DFT results

At the r2SCAN molecular dynamics level, the recoil ejection of MoBr2 from the surface of clean Mo(110) surface after addition of 7.2 Br/nm² (kick along the outward normal to the group MoBr2 as a whole with ligands that it shared with its neighbours, which has 10 Mo-Mo and 4 Br-Mo bonds to the surface and whose Mo lies 2.08 Å below the highest atom, 0.84 nm² cell at 0 K, one trajectory after a recoil of 9.642 eV) shows a MoBr2 center-of-mass kinetic energy along the surface normal at 244.53 fs of 0.54 eV and a MoBr2 center-of-mass kinetic energy along the surface normal at 328.53 fs of 0.38 eV.